DFT results

DFT-PBEsol predicts that β-magnesium arsenide (#164) (remark: doubtful) has a one-third of the trace of the high-frequency dielectric tensor of 11.20 and a n<sub>avg</sub> (long-wavelength limit, mean over directions) of 3.347.
PBE+D3(BJ) gives WReS3Te (P3m1) a DOS near E<sub>F</sub> (about ±0.2 eV) of 0.444 states/eV per atom, a degree of spin polarisation around E<sub>F</sub> of 4.45 % and a largest atomic spin magnetic moment of 0.218 Bohr magnetons.